DFT-r2SCAN gives TiAl3-type NbGa3 a shortest Ga–Ga bond length of 2.68 Å and a first-neighbor distance r(Nb–Ga) of 2.68 Å.

DFT-r2SCAN predicts that Sr2AgCuS2F2 in P-4m2 has an atomic volume of 18 Å3/atom.